Computed values

B3LYP-D4/C-PCM with no outer waters run on aqueous [HfF(OH)4(H2O)]⁻, octahedral, singlet finished: highest vibrational wavenumber in the harmonic approximation = 3852 1/cm